{"compound": "orthorhombic MgPb", "space_group": "Pmma", "system": "+3% isotropic strain within the (001) plane", "method": "PBEsol", "remark": "doubtful", "Fermi velocity averaged over the Fermi surface [10⁵ m/s]": 10.70, "energy relative to the unstrained structure [meV/atom]": 9.433}
{"compound": "Pd2Au3Bi2Si3", "space_group": "P2/m", "method": "PBEsol", "E_form [eV/atom]": -0.08}
{"compound": "tetragonal Fe2Co3Ag3", "space_group": "P4mm", "method": "PET-OMat-S (machine-learned potential)", "Voigt–Reuss–Hill shear modulus [GPa]": 42.73, "E_Hill [GPa]": 114.8, "C11 [GPa]": 160.4, "C12 [GPa]": 100.1, "C13 [GPa]": 108.0, "C33 [GPa]": 143.0}
{"compound": "rhombohedral ordered Tl2CTe0.5Se0.25S0.25", "space_group": "R3m", "method": "PBEsol", "lattice parameter a [Å]": 4.021, "lattice parameter c [Å]": 85.59, "density ρ [g/cm3]": 8.517, "average distance from each atom to its closest neighbor [Å]": 2.402, "shortest center-to-vertex distance in the S coordination polyhedron [Å]": 2.651, "distance from sulfur to the furthest atom in its first coordination sphere [Å]": 2.801}